Calculated properties

Crystal, Space group, System, Theory, Remark, E_form [eV/atom], measured
SnBiScTe4, R3m, -, rev-vdW-DF2, -, -0.6, -
orthorhombic ordered Cd0.5Mg0.5S0.5Se0.5, "Pmm2, #25", -, r2SCAN, -, -1.2, -
4H-silicon carbide, -, P63mc (form 1) before relaxation, revTPSS, doubtful: it includes the strain energy of another functional's geometry, -0.4, formation enthalpy -0.345 eV/atom (4H)
trigonal ordered Ga0.5Al0.5P0.5Sb0.5, "P3m1, #156", -, PBEsol, -, -0.2, -